First-principles data

crystal	space group	system	functional	formation energy for EF in the middle of the band gap [eV]
In2AsP	P-4m2	Nd on In's site, in the growth that favours it most	r2SCAN+rVV10 with HSE06 band edges	1.83